First-principles data

When a C atom (in C10H24MoN3; bonded to 3 H and C; one of 6 alike) of the adsorbed product of the step N-H* + Mo(NtBu)2(NMe2)2 → N-Mo(NtBu)2(NMe2)* + HNMe2 on NH2/NH-terminated β-Si3N4(0001) with 6.0 NH2 nm⁻² and 6.0 NH nm⁻² (surface coverage 0.67 nm⁻²) is calculated with r²SCAN ΔSCF on r²SCAN+rVV10 geometries (remark: not checked against measurements; the product may have lower forms), the core-level C 1s binding-energy shift (relative to C bonded to 3 H and C in gaseous Mo(NtBu)2(NMe2)2) is -0.73 eV, the initial-state part of the C 1s shift (relative to C bonded to 3 H and C in gaseous Mo(NtBu)2(NMe2)2) is -0.07 eV and the final-state (screening) part of the C 1s shift (relative to C bonded to 3 H and C in gaseous Mo(NtBu)2(NMe2)2) is -0.66 eV. When a C atom (bonded to H, O and C) of intact adsorbed benzaldehyde on OH-terminated m-HfO2(-111) (terminal OH: 2.3 nm⁻², bridging OH: 2.3 nm⁻²) (surface coverage 0.76 nm⁻²) is calculated with r²SCAN ΔSCF on r²SCAN+rVV10 geometries (remark: not checked against measurements; less sure, as electrons probably drifted into a level that the hole pulls down), the core-level C 1s binding-energy shift (relative to C bonded to H, O and C in gaseous benzaldehyde) is 0.03 eV and the final-state (screening) part of the C 1s shift (relative to C bonded to H, O and C in gaseous benzaldehyde) is -1.66 eV. When a C atom (bonded to 1 H at 1.08 Å and 3 Si at 1.85 to 1.89 Å; bonded to the added H; 2.2 Å into the 4H-SiC from the interface) at a Si vacancy with added 4 H (charge 0; 1.9 Å into the 4H-SiC from the interface) in a stack of nitrided SiO2 on 4H-SiC(11-20) is calculated with PBEsol ΔSCF on HSE06 geometries (remark: atoms' shifts narrowly missed their lab check; one small model of the interface), the C 1s XPS peak shift toward higher binding energy relative to the mean line inside defect-free 4H-SiC is 0.08 eV, the initial-state component of the C 1s binding-energy shift, referenced to the average peak position inside pristine 4H-SiC is -0.30 eV and the total minus initial-state C 1s core-level shift, both referenced to the mean line inside defect-free 4H-SiC is 0.38 eV. We ran HSE06 ΔSCF on r²SCAN+rVV10 geometries on a C atom (in C2H5S; bonded to 2 H, C and S) of the adsorbed product of the step OH* + EtSH → SEt* + H2O on α-cristobalite SiO2(101) with 4.9 single silanols per nm² (coverage 0.61 per nm²) (remark: not checked against measurements; the product may have lower forms) and found that its core-level C 1s binding-energy shift (relative to C bonded to 2 H, C and S in gaseous EtSH) is -0.26 eV. We ran RPBE ΔSCF on r²SCAN+rVV10 geometries on a C atom (in C2H5; bonded to 2 H and C, and to 3 W of the surface) of reacted ZnEt2 (split into C2H5Zn (on W) and C2H5 (on W)) on clean W(110) surface (surface coverage 0.88 nm⁻²) (remark: not checked against measurements; other products may be lower) and found that its core-level C 1s binding-energy shift (relative to C bonded to 2 H, C and Zn in gaseous ZnEt2, after adding the adsorbate-free surface's work function) is 0.11 eV. When a C atom (in C2H4O2; bonded to 3 H and C) of reacted acetic acid (inserted into a surface Si-Si bond) on Si(100)-(2×1), with one F on each dimer atom (coverage 0.85 per nm²) is calculated with PBEsol ΔSCF on r²SCAN+rVV10 geometries (remark: not checked against measurements; other products may be lower), the C 1s XPS chemical shift referenced to the C atom bonded to C and 3 H in the free AcOH molecule is -0.58 eV. When a C atom (bonded to 3 H and Si; C-Si 1.88 Å) of intact adsorbed SiMe2(NMe2)2 on bare, unpassivated (0001) surface of the α polymorph of Al2O3 (surface coverage 0.73 nm⁻²) is calculated with r²SCAN ΔSCF on r²SCAN+rVV10 geometries (remark: not checked against measurements; at best metastable, as a reacted form is lower), the C 1s photoemission peak shift on the binding-energy scale, taking C coordinated to 3 H and one Si in vapor-phase SiMe2(NMe2)2 as zero is 0.79 eV, the initial-state C 1s binding-energy shift vs. C bound to 3 H and Si in gas-phase bis(dimethylamino)dimethylsilane is 1.54 eV and the final-state (FS) component of the C 1s core-electron binding energy shift from C coordinated by 3 H and one Si in gas-phase bis(dimethylamino)dimethylsilane (BDMADMS) is -0.75 eV. When a C atom (bonded to 2 C and S) of intact adsorbed PhSH on Ru(0001)-(2×2) with 0.25 ML of O in hcp sites (surface coverage 0.99 nm⁻²) is calculated with PBEsol ΔSCF on r²SCAN+rVV10 geometries (remark: not checked against measurements; at best metastable, as a reacted form is lower), the core-level C 1s binding-energy shift (relative to C bonded to 2 C and S in gaseous PhSH, after adding the adsorbate-free surface's work function) is -1.17 eV. We ran r²SCAN ΔSCF on r²SCAN+rVV10 geometries on a C atom (in CH3O3S; bonded to 3 H and S) of the adsorbed product of the step OH* + MeSO3H → O3SMe* + H2O on hydroxyl-terminated hexagonal La2O3(0001) with a surface OH density of 10.0 nm⁻² (surface coverage 0.83 nm⁻²) (remark: not checked against measurements; one of several forms of this termination; the surface is metastable, as it has a lower form; the product may have lower forms; a little less sure, as it converged slowly) and found that its ΔEB(C 1s) relative to gas-phase MeSO3H (C bound to 3 H and S) is -1.90 eV and its final-state (screening) part of the C 1s shift (relative to C bonded to 3 H and S in gaseous MeSO3H) is -1.11 eV. We ran PBEsol ΔSCF on r²SCAN+rVV10 geometries on a C atom (in CH3Zn; bonded to 3 H and Zn) of reacted ZnMe2 (split into CH3Zn (on Rh) and CH3 (on Rh)) on clean Rh(111) surface (surface coverage 1.01 nm⁻²) (remark: not checked against measurements; other products may be lower; a charge-transfer final state, so the main line may lie higher) and found that its core-level C 1s binding-energy shift (relative to C bonded to 3 H and Zn in gaseous ZnMe2, after adding the adsorbate-free surface's work function) is -1.51 eV. We ran RPBE ΔSCF on r²SCAN+rVV10 geometries on a C atom (bonded to 3 H and N; one of 6 alike) of intact adsorbed SiH(NMe2)3 on bare Cu(111) (coverage 1.14 per nm²) (remark: not checked against measurements) and found that its C 1s core-level shift (CLS) referenced to C with 3 H and one N as bonded neighbors in the free SiH(NMe2)3 molecule, corrected by adding the work function of the adsorbate-free surface is -0.81 eV. We ran r²SCAN ΔSCF on r²SCAN+rVV10 geometries on a C atom (bonded to 3 H and Si, and to Ta of the surface; one of 2 alike) of intact adsorbed SiMe3(NHSiMe3) on bare cubic TaN(100), distorted (coverage 0.65 per nm²) (remark: not checked against measurements; the thin slab distorts; the surface is metastable, as it has a lower form; the slab is probably too thin, so it may be 0.4 eV off; at best metastable, as a reacted form is lower; the hole is probably overscreened in this small cell) and found that its core-level C 1s binding-energy shift (relative to C bonded to 3 H and Si in gaseous SiMe3(NHSiMe3), after adding the adsorbate-free surface's work function) is -0.92 eV and its final-state (screening) part of the C 1s shift (relative to C bonded to 3 H and Si in gaseous SiMe3(NHSiMe3), after adding the adsorbate-free surface's work function) is -2.21 eV. When As on Si's site next to a vacancy of C in 4H-SiC [P63mc] (4H polytype, charge -1, on the C site with 4 Si at 1.89 Å and the Si site with 4 C at 1.89 to 1.90 Å, atom: C with 3 Si at 1.87 to 1.89 Å and 1 As at 1.99 Å, 2.0 Å from the defect) is calculated with PBEsol ΔSCF on r²SCAN geometries (remark: such values missed their lab check), the C 1s binding energy shift with respect to the corresponding site in the pristine bulk is -0.03 eV and the C 1s XPS chemical shift vs. the mean of all carbon sites in the defect-free crystal is -0.01 eV. When a C atom (bonded to H, O and 2 C) of intact adsorbed iPrOH on amorphous InGaZnO4 bearing 6.9 OH groups per square nanometer (surface coverage 0.86 nm⁻²) is calculated with PBEsol ΔSCF on r²SCAN+rVV10 geometries (remark: not checked against measurements; one small patch, and a learned potential made the glass; the surface is metastable, as it has a lower form), the core-level C 1s binding-energy shift (relative to C bonded to H, O and 2 C in gaseous iPrOH) is -0.63 eV. We ran PBEsol ΔSCF on r²SCAN+rVV10 geometries on a C atom (in C6H18N3Ti; bonded to 3 H and N; one of 6 alike) of the adsorbed product of the step O-H* + Ti(NMe2)4 → O-Ti(NMe2)3* + HNMe2 on amorphous Ta2O5 bearing 4.7 OH groups per square nanometer (surface coverage 0.79 nm⁻²) (remark: not checked against measurements; one small patch, and a learned potential made the glass; the surface is metastable, as it has a lower form; the product may have lower forms) and found that its C 1s XPS chemical shift vs. C bonded to 3 H and N in gas-phase Ti[N(CH3)2]4 is -0.85 eV. We ran RPBE ΔSCF on r²SCAN+rVV10 geometries on a C atom (in C14H17Ru; bonded to 2 H and C, and to Ir of the surface) of the adsorbed product of the step Ru(EtCp)2 → C14H17Ru* + H* (Ru(EtCp)2 dissociates at a C-H bond of an ethyl's CH3) on clean Ir(111) surface (surface coverage 0.98 nm⁻²) (remark: not checked against measurements; the product may have lower forms) and found that its core-level C 1s binding-energy shift (relative to C bonded to 2 H and 2 C in gaseous Ru(EtCp)2, after adding the adsorbate-free surface's work function) is -1.81 eV. We ran RPBE ΔSCF on r²SCAN+rVV10 geometries on a C atom (bonded to 2 H, C and S) of intact adsorbed BuSH on clean Mo(110) surface (surface coverage 0.89 nm⁻²) (remark: not checked against measurements; at best metastable, as a reacted form is lower) and found that its core-level C 1s binding-energy shift (relative to C bonded to 2 H, C and S in gaseous BuSH, after adding the adsorbate-free surface's work function) is -1.69 eV. When a C atom (bonded to O and Co, and to 2 Ru and Al of the surface; one of 2 alike) of intact adsorbed Co(CO)3(NO) on clean RuAl(110) (surface coverage 1.00 nm⁻²) is calculated with PBEsol ΔSCF on r²SCAN+rVV10 geometries (remark: not checked against measurements; at best metastable, as a reacted form is lower), the XPS chemical shift of C 1s vs. C bonded to O and Co in the free Co(CO)3(NO) molecule, corrected by adding the adsorbate-free surface's work function is -3.52 eV. When a C atom (bonded to H and 2 C; one of 5 alike) of intact adsorbed aniline on clean GaN(10-10) (surface coverage 1.01 nm⁻²) is calculated with r²SCAN ΔSCF on r²SCAN+rVV10 geometries (remark: not checked against measurements), the core-level C 1s binding-energy shift (relative to C bonded to H and 2 C in gaseous aniline, 1.39 and 1.40 Å from its heavy neighbours) is 0.36 eV, the initial-state part of the C 1s shift (relative to C bonded to H and 2 C in gaseous aniline, 1.39 and 1.40 Å from its heavy neighbours) is 1.69 eV and the final-state (screening) part of the C 1s shift (relative to C bonded to H and 2 C in gaseous aniline, 1.39 and 1.40 Å from its heavy neighbours) is -1.33 eV. When a C atom (bonded to 3 H and C; C-C 1.53 Å; one of 2 alike) of intact adsorbed AlEt3 on bare CoSi2(111), ending in a Si-Co-Si trilayer (coverage 0.91 per nm²) is calculated with r²SCAN ΔSCF on r²SCAN+rVV10 geometries (remark: not checked against measurements; at best metastable, as a reacted form is lower), the core-level C 1s binding-energy shift (relative to C bonded to 3 H and C in gaseous AlEt3, after adding the adsorbate-free surface's work function) is -1.18 eV, the initial-state part of the C 1s shift (relative to C bonded to 3 H and C in gaseous AlEt3, after adding the adsorbate-free surface's work function) is 0.59 eV and the final-state (screening) part of the C 1s shift (relative to C bonded to 3 H and C in gaseous AlEt3, after adding the adsorbate-free surface's work function) is -1.77 eV. We ran PBEsol ΔSCF on r²SCAN+rVV10 geometries on a C atom (in C3H7O; bonded to 3 H and C; C-C 1.54 Å) of reacted iPrOH (split into C3H7O (on Al) and H (on N)) on clean AlN(10-10) (surface coverage 1.08 nm⁻²) (remark: not checked against measurements; other products may be lower) and found that its core-level C 1s binding-energy shift (relative to C bonded to 3 H and C in gaseous iPrOH) is -0.98 eV. We ran PBEsol ΔSCF on r²SCAN+rVV10 geometries on a C atom (in C5H7O2; bonded to O and 2 C; one of 2 alike) of reacted acetylacetone (enol) (split into C5H7O2 (on Ga) and H (on O)) on clean (010) surface of β-Ga2O3 (surface coverage 0.73 nm⁻²) (remark: not checked against measurements; the surface is metastable, as it has a lower form; other products may be lower; less sure, as electrons probably drifted into a level that the hole pulls down) and found that its C 1s core-level binding energy shift ΔEB referenced to C bonded to O and 2 C in the free Hacac molecule (1.31, 1.38 and 1.49 Å from its heavy neighbors) is 0.32 eV. When a C atom (in C2H6GaO; bonded to 2 H, C and Ga) of the adsorbed product of the step O-GaEt2* + H2O → O-GaEt(OH)* + C2H6 (earlier: GaEt3 binds at O-H and loses Et as C2H6) on hydroxylated wurtzite ZnO(0001), with 5.6 bridging OH per nm² (coverage 0.92 per nm²) is calculated with r²SCAN ΔSCF on r²SCAN+rVV10 geometries (remark: not checked against measurements; the slab has an unscreened polarization field; the product may have lower forms), the core-level C 1s binding-energy shift (relative to C bonded to 2 H, C and Ga in gaseous GaEt3) is -1.92 eV, the initial-state part of the C 1s shift (relative to C bonded to 2 H, C and Ga in gaseous GaEt3) is -1.01 eV and the final-state (screening) part of the C 1s shift (relative to C bonded to 2 H, C and Ga in gaseous GaEt3) is -0.91 eV. We ran r²SCAN ΔSCF on substitutional carbon on the nitrogen site next to a nitrogen vacancy in zinc blende BN (charge +2, atom: C with 4 B at 1.48 to 1.64 Å, part of the defect) (remark: such values missed their lab check) and found that its ΔEB(C 1s) relative to C_N (q = -1) is 2.49 eV, its initial-state contribution to the C 1s core-level shift relative to substitutional C on the N site in charge state -1 is 2.69 eV and its C 1s XPS shift due to final-state effects (referenced to carbon substituting for nitrogen in the -1 charge state) is -0.20 eV.